Computed values

Q: What does r2SCAN give for Cs2RbWCl6 (Fm-3m)?
A: The calculated electronic band gap is 0.0 eV.

Task: estimate the PBEsol result for BaSrAl2Ga2O8 (P-3).
Answer: G_Hill 44.27 GPa, Hill Young's modulus E_H 115.8 GPa, maximum phonon frequency at Γ (simulation cell) 893.1 cm⁻¹, Poisson's ratio (Voigt–Reuss–Hill average) 0.308, polycrystalline P-wave velocity 5.868 km s⁻¹ and shear sound speed (polycrystalline) 3.088 km s⁻¹

Task: estimate the AM05 result for Au2Ga2SSe3 (C2).
Answer: atomic volume 24 Å³/atom

Q: What does PBEsol give for Ru5Ge (P-3m1)?
A: The heat of formation is 0.2 eV per atom.

Q: What does PET-OMAD-S (machine-learned potential) give for YAgS2 (P2/m) (remark: without LO-TO splitting)?
A: The highest-frequency Γ mode without LO–TO splitting is 310 cm⁻¹.

Q: What does HSE06 give for Fe4Co5 (I4/mmm) (remark: doubtful: it relaxed to a cell whose proportions differ from the given one's by over 8%)?
A: The N(E) within ~0.2 eV of E_F is 0.267 states/eV per atom, the spin polarisation in the vicinity of the Fermi level is -15.76 % and the largest local magnetic moment (spin contribution) is 3.246 μB.

Q: What does rev-vdW-DF2 give for BaAsF (Cmcm) ((001) plane strained biaxially by +2%)?
A: The calculated electronic band gap is 0.0 eV.

Q: What does HSE06 give for Mg3Cd3Se5Te (P3m1) (-2.4% uniaxial strain along [0001], other dimensions held)?
A: The calculated minimum direct band gap is 1.485 eV, the elastic strain energy is 3.873 meV per atom and the longitudinal stress in uniaxial tension (+) or compression (−) is -1.805 GPa.